DFT results

## monoclinic LaIBr (space group P2_1/m, no. 11)
rVV10 results
N(E) within ~0.4 eV of EF: 0.762 states/eV per atom
isotropic shear modulus μ (Hill approximation): 8.20 GPa
isotropic Young's modulus in the Voigt–Reuss–Hill (VRH) scheme: 21.60 GPa
Hill-averaged Poisson ratio: 0.317

## tetragonal YRe4Si2 (space group P4_2/mnm, no. 136), lead on the silicon site (Pb_Si), on 1 of 8 sublattice sites
DFT-r2SCAN results
N(E) within ~0.4 eV of EF: 0.439 states/eV per atom

## ScPtSn (space group P-62m)
LDA (VWN) results
N(E) within ~0.4 eV of EF: 0.364 states/eV per atom

## Ti6CSb2 (space group P-62m), neutral N interstitial, 27-atom cell
optPBE-vdW results
N(E) within ~0.4 eV of EF: 0.797 states/eV per atom

## D019 MoIr3, chromium on the molybdenum site (Cr_Mo), on 1 of 6 sublattice sites
HISS results
N(E) within ~0.4 eV of EF: 0.455 states/eV per atom

## hexagonal Ni5Si (space group P-62m, no. 189), silver on the nickel site (Ag_Ni) (next to 9 Ni and 3 Si), on 1 of 30 sublattice sites
DFT-r2SCAN results
N(E) within ~0.4 eV of EF: 1.234 states/eV per atom

## rhombohedral Hf2ZrTi5N8 (space group R3m, no. 160), carbon on the nitrogen site (C_N) (site 2 of 8), with 4.17% carbon
HISS results
remark: doubtful: the cells may differ in a second way, such as a distortion that only some of them made, so their differences needn't come from the stated change
N(E) within ~0.4 eV of EF: 0.260 states/eV per atom

## rhombohedral MgLaPd2 (space group R-3m, no. 166), neutral lanthanum vacancy (V_La), cell size N_atoms = 64
DFT-r2SCAN results
N(E) within ~0.4 eV of EF: 0.430 states/eV per atom

## ZrRhNiIn (space group F-43m), Cd substituting for In, 1 in 8
DFT-HSE06 results
N(E) within ~0.4 eV of EF: 0.592 states/eV per atom

## CuCo2O4 spinel, neutral fluorine interstitial defect (F_i), cell size N_atoms = 28
N12 results
N(E) within ~0.4 eV of EF: 0.769 states/eV per atom
degree of spin polarisation around EF: -19.14 %
total magnetic moment per cell: 2.702 μB
maximum site-projected spin moment: 0.247 μB

## monoclinic RuIr2Cu2Al4 (space group C2, no. 5), manganese on the ruthenium site (Mn_Ru), on 1 of 4 sublattice sites
BLYP results
N(E) within ~0.4 eV of EF: 0.621 states/eV per atom
degree of spin polarisation around EF: 4.56 %
total magnetic moment per cell: 3.001 μB
maximum site-projected spin moment: 1.888 μB

## ScTiAl6 (space group P4/mmm), Ga substituting for Al (next to 8 Al, 2 Sc and 2 Ti), 1 in 24
r2SCAN-L results
N(E) within ~0.4 eV of EF: 0.415 states/eV per atom

## rhombohedral ZrNbFeCo3 (space group R3m, no. 160)
mBEEF results
N(E) within ~0.4 eV of EF: 1.010 states/eV per atom
degree of spin polarisation around EF: -10.93 %

## cubic AuCu4Sn (space group F-43m, no. 216), indium on the tin site (In_Sn), on 1 of 4 sublattice sites
DFT-HSE06 results
N(E) within ~0.4 eV of EF: 0.317 states/eV per atom

## tetragonal LaYC4 (space group P4/nmm, no. 129)
DFT-r2SCAN results
N(E) within ~0.4 eV of EF: 0.274 states/eV per atom

## rhombohedral Zr2TaSe6 (space group R-3, no. 148)
DFT (LDA) results
N(E) within ~0.4 eV of EF: 0.405 states/eV per atom